Within r2SCAN, Ba₃GeS₂O₃ [R3m] is found to have a V/N of 24.3 Å^3/atom.

Within r2SCAN, TaW₃B₄ [Pmm2] is found to have a formation energy per atom of -0.50 eV atom⁻¹.

Sc3AsS2Se4 [Cm] was studied in HSE03, where its calculated electronic band gap equals 1.31 eV.

AgMn₂AlO₄ [I4̄2m] was studied in HSE06 (remark: not the ground state), where its calculated electronic band gap equals 1.43 eV.

Within r2SCAN, CdP₂ [Pna2₁] (-1.5% uniaxial deformation along [010]) is found to have a static dielectric constant κ of 10.6.

LiZrIrSi [F4̄3m] was studied in HSE06, where its m_e* equals 0.44 mₑ.

Within r2SCAN+rVV10, TaNb₂Ru₃Ni₃Cu₃ [P1̄] is found to have a V/N of 13.1 Å^3/atom.

Mg₃GaO [Pm3̄m] was studied in r2SCAN+rVV10, where its D(E) averaged from about 0.2 eV below to about 0.2 eV above E_F equals 0.262 states/eV per atom, its polarization-averaged intraband plasma energy equals 6.019 eV and its directionally averaged resistivity–mean free path product equals 12.63 10⁻¹⁶ Ω m².

KAg₂Cu₃P₂ [R3̄m] was studied in HSE06, where its formation energy per atom equals -0.16 eV atom⁻¹.

Hf₂AuAg₃ [P4mm] was studied in mBEEF (remark: doubtful: it includes the strain energy of another functional's geometry), where its formation energy per atom equals -0.21 eV atom⁻¹.

CdCN₂ [R3̄m] was studied in LDA, where its calculated electronic band gap equals 2.14 eV.

Within PET-MAD-S 1.6 (machine-learned potential), ordered KGaSTe₀.₅Se₀.₅ [Pm] is found to have a min. optical phonon freq. at Γ (imag. as negative) of 17.87 cm-1.

Within HSE06, NiAu₂Zn₃ [P4/mmm] is found to have a formation energy per atom of -0.24 eV atom⁻¹.

TiPt₂S₂Se₄ [P3m1] (-1.5% biaxial strain in (0001), no Poisson relaxation) was studied in r2SCAN+D3(BJ), where its min. optical phonon freq. at Γ (imag. as negative) equals 28.70 cm-1.

Within r2SCAN, HgMg2S2Te [P3m1] is found to have a calculated electronic band gap of 0.00 eV.

CaMgPd₂Ga₂ [P3̄m1] was studied in r2SCAN, where its D(E) averaged from about 0.2 eV below to about 0.2 eV above E_F equals 0.383 states/eV per atom, its polarization-averaged intraband plasma energy equals 6.023 eV, its intraband plasma energy for polarisation parallel to the basal plane equals 6.762 eV, its bare c-axis plasma frequency ω_p,c equals 4.168 eV, its directionally averaged resistivity–mean free path product equals 12.12 10⁻¹⁶ Ω m² and its basal-plane ρλ equals 9.937 10⁻¹⁶ Ω m².